Simulation summary

HfO<sub>2</sub> in C2/m, #12; r2SCAN; min. internuclear distance 2.028 Å
Zr<sub>6</sub>C<sub>5</sub> in C2/m, #12; r2SCAN; min. internuclear distance 2.252 Å